Computed values

Bi₂ZnFeTe₅ in P1̄, no. 2 by r2SCAN+rVV10 => largest site-resolved magnetic moment 3.09 μB, saturation magnetisation μ_0M_s 0.00 T
KSiB₃ in R3̄m, no. 166 by r2SCAN meta-GGA => volume 13 Å^3/atom
Hg₂SiOF₆ in Fd3̄m, no. 227 by r2SCAN meta-GGA => net spin moment 0.0 μB/atom
InTiO in Cmc2₁, no. 36 by r2SCAN meta-GGA => volume 16 Å^3/atom
Be₁₅Al₄O₂₁ in P31m, no. 157 by HSE06 hybrid DFT => net spin moment 0.0 μB/atom
Ca₂Bi₂(PO₄)₃Cl in P1, no. 1 by r2SCAN+rVV10 => calculated E_g^dir 4.16 eV
NiN₂O₂F₄ in P2₁/c, no. 14 by r2SCAN+rVV10 => formation energy per atom -1.1 eV per atom
VFe(114) slab in I4/mcm, no. 140 by DFT (PBEsol) => specific surface energy 2.6 J m-2
MnRhBi₃ in Cmmm, no. 65 by r2SCAN+rVV10 => density 10.42 g/cm^3, cohesion energy 3.55 eV per atom, electronic density of states at the Fermi level N(E_F) 0.38 per eV per atom
AlPSe₄ in I4̄, no. 82 by r2SCAN meta-GGA => incompressibility 22 GPa
Ba₃RuP₃ in P1, no. 1 by r2SCAN meta-GGA => formation energy per atom -1.1 eV per atom
LiFeSe₂ in P3m1, no. 156 by r2SCAN+rVV10 => calculated E_g^dir 0.72 eV
V₂MoO₇ in P2₁, no. 4 by HSE06+D3 => net spin moment 0.1 μB/atom
Re₃Tc₅OsGe in Amm2, no. 38 by the RPA on the bulk modulus (on r2SCAN's orbitals) => bulk modulus in the random-phase approximation 320 GPa
LaMnF₆ in C2/c, no. 15 by HSE06 hybrid DFT (remark: the magnetic order is undecided) => largest site-resolved magnetic moment 3.27 μB, saturation magnetisation μ_0M_s 0.39 T, energy advantage of parallel spin alignment over the best alternative arrangement 0.0 meV per magnetic atom
Ca₂PbTe₃ in P4/nmm, no. 129 by HSE06, with r2SCAN's spin-orbit correction => calculated absorber band gap in the cell 0.91 eV